{"formula": "RbAlSbH", "sg": "R3m, No. 160", "case": "(11-20) surface, film thickness 8.7 Å", "xc": "DFT-LDA", "valence band maximum below the vacuum level [eV]": 3.87}
{"formula": "K5AuI4", "sg": "I4/mmm, No. 139", "case": "(001) surface, film thickness 17.3 Å", "xc": "r²SCAN", "valence band maximum below the vacuum level [eV]": 5.43}
{"formula": "Ba2NH (barium hydride nitride)", "sg": "P-3m1, No. 164", "case": "(11-20) surface, film thickness 7.7 Å", "xc": "r²SCAN", "valence band maximum below the vacuum level [eV]": 1.52}
{"formula": "MnSe2O5", "sg": "C2/c, No. 15", "case": "(001) surface, film thickness 10.2 Å", "xc": "DFT-LDA", "valence band maximum below the vacuum level [eV]": 5.02}
{"formula": "ZnO (zinc monoxide)", "sg": "Pbca, No. 61", "case": "(100) surface, film thickness 8.2 Å", "experimental value": "ZnO (P63mc): ionisation energy 7.47 eV (valence band maximum relative to vacuum)", "xc": "GGA-PBEsol", "valence band maximum below the vacuum level [eV]": 5.64}
{"formula": "ordered In0.4Ga0.2Al0.4As", "sg": "Imm2, No. 44", "case": "(010) surface, film thickness 8.3 Å", "xc": "HSE", "valence band maximum below the vacuum level [eV]": 5.47}
{"formula": "YZnAsO", "sg": "R-3m", "case": "(11-20) surface, 7.8 Å film", "xc": "r2SCAN+D3(BJ)-ATM", "valence band maximum below the vacuum level [eV]": 4.28}
{"formula": "HfZrO4", "sg": "I41/amd", "case": "(110) surface, 5.3 Å film", "xc": "HSE12s", "valence band maximum below the vacuum level [eV]": 5.29}
{"formula": "CdCN2 (cadmium carbodiimide)", "sg": "R-3m, No. 166", "case": "(11-20) surface, film thickness 12.3 Å", "xc": "GGA-PBEsol", "valence band maximum below the vacuum level [eV]": 4.95}
{"formula": "ordered Cs0.5Rb0.5SbS2", "sg": "C2, No. 5", "case": "(100) surface, film thickness 19.7 Å", "xc": "vdW-DF-C09", "valence band maximum below the vacuum level [eV]": 4.29}
{"formula": "RbMnVCl6", "sg": "P312, No. 149", "case": "(11-20) surface, film thickness 9.5 Å", "xc": "r²SCAN", "remark": "doubtful: the cells may differ in a second way, such as a distortion that only some of them made, so their differences needn't come from the stated change", "valence band maximum below the vacuum level [eV]": 6.27}
{"formula": "LiBeAs", "sg": "P63mc, No. 186", "case": "(11-20) surface, film thickness 7.7 Å", "xc": "r²SCAN", "valence band maximum below the vacuum level [eV]": 4.11}
{"formula": "CsBiSTe", "sg": "R3m, No. 160", "case": "(11-20) surface, film thickness 6.5 Å", "xc": "HSE", "valence band maximum below the vacuum level [eV]": 5.09}
{"formula": "CaPb2Br6", "case": "two-dimensional structure", "xc": "GGA-PBEsol", "valence band maximum below the vacuum level [eV]": 6.93}
{"formula": "GeSc2Te4", "sg": "I-4m2", "case": "(100) surface, 14.6 Å film", "xc": "HSE", "valence band maximum below the vacuum level [eV]": 5.02}
{"formula": "CsHg2InSe4", "sg": "I222, No. 23", "case": "(001) surface, film thickness 13.8 Å", "xc": "r²SCAN", "valence band maximum below the vacuum level [eV]": 5.92}
{"formula": "ZrSeTe", "sg": "P21/m, No. 11", "case": "two-dimensional structure, number of layers: 1", "xc": "HSE06+D3(BJ)", "valence band maximum below the vacuum level [eV]": 5.26}
{"formula": "KInS", "sg": "Cmcm, No. 63", "case": "(001) surface, film thickness 15.0 Å", "xc": "r2SCAN+rVV10", "valence band maximum below the vacuum level [eV]": 3.74}
{"formula": "Rb2Au2SeTe", "sg": "Amm2", "case": "(010) surface, 14.0 Å film", "xc": "DFT-LDA", "remark": "doubtful: the cells may differ in a second way, such as a distortion that only some of them made, so their differences needn't come from the stated change", "valence band maximum below the vacuum level [eV]": 4.63}
{"formula": "CaCuBi", "sg": "Pnma, No. 62", "case": "(010) surface, film thickness 9.2 Å", "xc": "HISS", "valence band maximum below the vacuum level [eV]": 3.66}
{"formula": "IrIn2O6", "sg": "P42/mnm", "case": "(001) surface, 9.8 Å film", "xc": "r2SCAN+D3(BJ)", "valence band maximum below the vacuum level [eV]": 4.70}
{"formula": "Ga5AlP4As2", "sg": "Cm, No. 8", "case": "(010) surface, film thickness 11.7 Å", "xc": "r2SCAN+D3(BJ)-ATM", "valence band maximum below the vacuum level [eV]": 5.51}
{"formula": "InAlPSb", "sg": "Cc", "case": "(010) surface, 12.7 Å film", "xc": "HSE", "valence band maximum below the vacuum level [eV]": 5.39}
{"formula": "K2MgGeS4", "sg": "C2, No. 5", "case": "(100) surface, film thickness 7.1 Å", "xc": "r2SCAN+D3(BJ)", "valence band maximum below the vacuum level [eV]": 4.83}